Calculated properties

With r2SCAN+rVV10, we obtain for a free-standing (001) film of 6 cation layers cut from tetragonal (P42/nmc) Hf0.5Zr0.5O2 (indexed on a 3.6 × 3.6 × 5.2 Å cell, Hf and Zr in alternate planes, with 1 × (O replaced by NH) on each face per 26 Å² cell) (remark: not checked against measurements) a surface energy γ (mean of both faces, relative to the crystal and free NH3 and H2O at 0 K) of 2.35 J/m^2, an energy with respect to the bulk monoclinic (P21/c) phase and isolated NH3 and H2O molecules at 0 K of 720.1 meV per cation, a parent bulk phase energy with the monoclinic (P21/c) bulk set to zero of 94.5 meV per cation and a reaction energy relative to the bare film per O replaced by NH, with NH3 consumed and H2O released (negative if favorable) of 1.029 eV.
With LDA on r2SCAN+rVV10 geometries, we obtain for a vacuum-separated ZrO2 (100) slab containing 6 cation layers and constructed from the monoclinic structure (space group P21/c) (clean slab) (remark: not checked against measurements) a surface energy γ (mean of both faces) of 1.82 J/m^2, an energy with respect to the bulk monoclinic (P21/c) phase of 523.7 meV per cation and an absolute value of the vacuum-level discontinuity across the film of 0.00 eV.
With LDA on r2SCAN+rVV10 geometries, we obtain for a free-standing (101) film of 6 cation layers cut from rutile (P42/mnm) SnO2 (with 1 × (3 O replaced by 2 N) on each face per 27 Å² cell) (remark: not checked against measurements) a surface energy γ (mean of both faces, relative to the crystal and free NH3 and H2O at 0 K) of 4.05 J/m^2, an energy relative to the bulk rutile (P42/mnm) phase and free NH3 and H2O at 0 K of 1146.6 meV per cation, a ΔE_rxn for the bare film reacting with NH3 to release H2O, per 3 O exchanged for 2 N (negative = exothermic) of 3.824 eV and an absolute value of the vacuum-level discontinuity across the film of 0.00 eV.
With one-shot HSE06 on r2SCAN+rVV10 orbitals and geometries, we obtain for a free-standing (110) film of 10 cation layers cut from rock salt (Fm-3m) MgO (2×2 cell, with 3 H2O taken up on each face per 50 Å² cell) (remark: the same calculation in r2SCAN+rVV10 missed its lab check) a surface energy γ (mean of both faces, relative to the crystal and free H2O at 0 K) of 0.28 J/m^2 and an adsorption energy per H2O relative to the bare film (negative if favorable) of -2.201 eV.
With one-shot HSE06 on r2SCAN+rVV10 orbitals and geometries, we obtain for a slab model of the orthorhombic Pca21 HfO2 (111) surface (free-standing, 5 cation layers) (c as polar axis, positive polar surface functionalized with NH2⁻ and negative one with H⁺, areal density 1 per 45 Å² each) (remark: not checked against measurements) a surface energy γ (mean of both faces, relative to the crystal and free NH3 at 0 K) of 1.05 J/m^2, a formation energy relative to monoclinic P21/c bulk and gas-phase NH3 at 0 K of 365.6 meV per cation, a parent bulk phase energy with the monoclinic (P21/c) bulk set to zero of 71.9 meV per cation and an E_ads per charge pair put on the faces of the bare film by taking up NH3 (negative if favourable) of -1.733 eV.